Computed values

When O2 adsorbed on Rh(111) precovered with 9.9 O per nm² (1.01 nm² cell) is calculated with rev-vdW-DF2 (remark: the layer rearranges into a higher form than its reference, and a lower one may exist; the search may have missed a lower arrangement of the layer), the shortest interfacial O–Rh bond, adsorbate O to surface Rh is 1.97 angstrom and the d(O–O) in the adsorbate is 1.36 angstrom.